DFT results

r²SCAN gives an O atom (neighbours Ga at 1.83 Å (which has 4 O), In at 2.20 Å (6 O), In at 2.27 Å (6 O); H at 2.10 Å; 2.1 Å from the defect) at interstitial H (charge 0; as H on metal; nearest metals In at 2.3 Å, Ga at 2.3 Å, In at 2.4 Å, Ga at 2.4 Å and Ga at 2.9 Å) in amorphous 2:2:1 indium-gallium-zinc oxide (remark: a learned potential made the glass; this form is never the stable one in HSE06) an A_iso(¹⁷O) of -63.0 MHz, a smallest-magnitude principal value of the ¹⁷O hyperfine tensor of -42.0 MHz, a principal ¹⁷O hyperfine coupling constant of intermediate magnitude of -42.0 MHz and a principal value of A(¹⁷O) with the largest magnitude of -104 MHz. r²SCAN+rVV10 predicts that one CO molecule in amorphous SiBCN with 8% H (modelled as Si28B24N54C8H10) (at one cell's lowest site, centred 3.12 Å from the nearest atom of the undisturbed glass, closest contact C to H 2.69 Å, at rest) (remark: the glass is a bond-switching model; for the intact gas, which may also react with the glass) has a q_Bader(molecule) of -0.03 e, a molecular bond length d of 1.133 Å, a greatest distance moved by any atom of the glass of 0.04 Å and a deformation energy of the glass of 0.03 eV.